First-principles data

When SiMe3F adsorbed on bare monoclinic HfO2(-111) (undissociated, 0.76 molecules/nm²) is calculated with r²SCAN+rVV10 (remark: at best metastable, as a reacted form is lower in r2SCAN+rVV10), the deformation energy of the surface is 0.19 eV, the deformation energy of the adsorbate is 0.10 eV, the interaction energy of the deformed adsorbate and surface is -1.40 eV and the nonlocal dispersion term of the adsorption energy is -0.42 eV. We ran r²SCAN+rVV10 on SiH3(NMe2) adsorbed on fluorinated wurtzite ZnO(0001), with 5.6 bridging F per nm² (coverage 0.92 per nm², intact) (remark: the slab has an unscreened polarization field; a bond of the surface opens) and found that its deformation energy of the surface is 1.74 eV, its deformation energy of the adsorbate is 1.94 eV, its interaction energy of the deformed adsorbate and surface is -5.44 eV and its nonlocal dispersion term of the adsorption energy is -0.48 eV.